Formula & Space group & System & Theory & Work function [eV] \\
\hline
AlNbRh$_{2}$ & P4/mmm, No. 123 & (001) slab & r2SCAN meta-GGA & 4.30 \\